Simulation summary

W2Si3Ge (space group Amm2) / PET-OMAD-S (machine-learned potential) (remark: without LO-TO splitting) / ω_max(Γ): 402 1/cm
HgMnCl6 (space group C2/m) / HSE06 / maximum local spin moment: 3.313 μ_B